Calculated properties

LaRuGe (P4/nmm, tetragonal) was studied in r2SCAN, where its enthalpy of formation equals -0.7 eV/atom.
Within r²SCAN+rVV10, Mg₂BeCl₆ (P3̄1m, trigonal) is found to have an enthalpy of formation of -1.9 eV/atom.